Computed values

## Sn₃TeSe₂ (001) surface (space group Pnma)
r²SCAN+rVV10 results
specific surface energy: 0.33 J m⁻²

## AuZnPS₄ (101) surface (space group I4̄)
r²SCAN+rVV10 results
specific surface energy: 0.34 J m⁻²

## PbGeTe₂ (112̄0) surface (space group R3m)
r²SCAN+rVV10 results
specific surface energy: 0.44 J m⁻²

## Sr₄Ta₃VO₁₂ (strontium tantalum vanadium oxide) (space group Im3̄m), (110) facet
r2SCAN meta-GGA results
specific surface energy: 1.38 J m⁻²

## Fe-Co-Al compound Fe₁₄CoAl (space group Cmmm), (021) facet
r2SCAN meta-GGA results
specific surface energy: 2.54 J m⁻²

## ZnSc₈Ti₉N₁₈ (zinc scandium titanium nitride) (space group P3̄1m), (21̄1̄3) facet
r2SCAN meta-GGA results
specific surface energy: 1.61 J m⁻²

## Y₂VO₅ (yttrium vanadium oxide) (space group Pnma), (110) facet
r2SCAN meta-GGA results
specific surface energy: 1.02 J m⁻²

## CrMo₃Li₄Si₄B₄P₁₆ (0001) surface (space group R3m), no spin
r2SCAN meta-GGA results
remark: may be polar
specific surface energy: 0.52 J m⁻²

## PbSn2PoTe2 (space group Pnma), (001) surface
r²SCAN+rVV10 results
specific surface energy: 0.35 J m⁻²

## Si(CN2)2 (space group Pn-3m), (111) surface
r²SCAN+rVV10 results
remark: perhaps lowered by a distortion
specific surface energy: 0.95 J m⁻²

## CdCs₂GeTe₄ (211) surface (space group I4̄2m)
r²SCAN+rVV10 results
specific surface energy: 0.32 J m⁻²

## Sr₂AlRhO₆ (strontium aluminum rhodium oxide) (space group P6₃/mmc), (112̄1) facet
r2SCAN meta-GGA results
remark: perhaps lowered by a distortion
specific surface energy: 1.15 J m⁻²

## RaFe2As2 (space group I4/mmm), (001) surface, no spin
r2SCAN meta-GGA results
specific surface energy: 0.65 J m⁻²

## Mo2Tc (space group I4/mmm), (102) surface
r²SCAN+rVV10 results
specific surface energy: 3.41 J m⁻²

## Rb₂TlP₇ (rubidium thallium phosphide) (space group P1), (100) facet
r²SCAN+rVV10 results
remark: perhaps lowered by a distortion
specific surface energy: 0.22 J m⁻²

## Tl₂Sb₂O₉P₂ (010) surface (space group P2₁/c)
r2SCAN meta-GGA results
specific surface energy: 0.17 J m⁻²